Relaxed structures from a DFT study of gaseous Te(NH2)(OtBu); name: amido(tert-butoxo)tellurium

They can include metastable forms and fragments. An ion may have rearranged or come apart. Learned potentials proposed many of the starting structures.

The neutral form of Te(NH2)(OtBu) (4 C, 11 H, 1 N, 1 O and 1 Te atoms, singlet), relaxed in ωB97X-D3(BJ):
18
pbc="F F F"
Te 1.289 -2.228 -0.191
N 2.346 -1.848 1.437
H 1.941 -2.188 2.298
H 2.669 -0.896 1.537
C 0.584 1.032 0.335
C -0.512 0.145 -0.262
C -0.5 0.221 -1.79
C -1.881 0.551 0.284
O -0.352 -1.225 0.165
H 0.602 0.93 1.431
H 1.573 0.757 -0.067
H 0.404 2.089 0.085
H 0.477 -0.097 -2.189
H -0.687 1.25 -2.133
H -1.28 -0.434 -2.208
H -2.66 -0.115 -0.116
H -2.123 1.588 0.003
H -1.89 0.471 1.382

The cation of Te(NH2)(OtBu) (4 C, 11 H, 1 N, 1 O and 1 Te atoms, charge +1, doublet), relaxed in ωB97X-D3(BJ):
18
pbc="F F F"
Te 1.587 -1.749 -0.138
N 2.028 -2.347 1.638
H 2.47 -3.244 1.791
H 1.462 -1.999 2.405
C 0.535 1.54 0.074
C -0.41 0.391 -0.252
C -0.443 0.069 -1.741
C -1.805 0.609 0.317
O 0.081 -0.814 0.48
H 0.589 1.704 1.16
H 1.552 1.348 -0.309
H 0.176 2.467 -0.397
H 0.573 -0.081 -2.153
H -0.873 0.912 -2.302
H -1.059 -0.821 -1.941
H -2.453 -0.254 0.108
H -2.252 1.503 -0.144
H -1.759 0.766 1.404

The anion of Te(NH2)(OtBu) (4 C, 11 H, 1 N, 1 O and 1 Te atoms, charge -1, doublet), relaxed in ωB97X-D3(BJ):
18
pbc="F F F"
Te 0.105 -1.946 -1.537
N 1.518 -3.401 -2.275
H 1.848 -3.181 -3.21
H 2.332 -3.492 -1.677
C -1.03 -0.21 1.398
C -0.471 0.656 0.25
C 1.035 0.896 0.483
C -1.198 2.015 0.248
O -0.697 0.058 -0.991
H -0.531 -1.192 1.401
H -0.887 0.268 2.385
H -2.108 -0.379 1.239
H 1.441 1.505 -0.342
H 1.567 -0.068 0.486
H 1.23 1.416 1.44
H -2.274 1.856 0.07
H -1.071 2.558 1.203
H -0.808 2.64 -0.572
